Computed values

rev-vdW-DF2//r²SCAN+rVV10 run on clean (100)-oriented TiN surface, reaction [C4H7O2]* + MoO2Cl2 → Cl* + [C4H7O2]MoO2Cl* at a full inhibitor layer of butanoic acid (bound by nPrCOOH → C4H7O2* + ½ H2; 5.6 per nm²), 1.78 nm² supercell (remark: not checked against measurements; from a constrained structure, not a true saddle; the adsorbed precursor is ionized, so this holds only at about one per cell; the constraint may raise the top) finished: activation barrier (from the adsorbed state) = 2.00 eV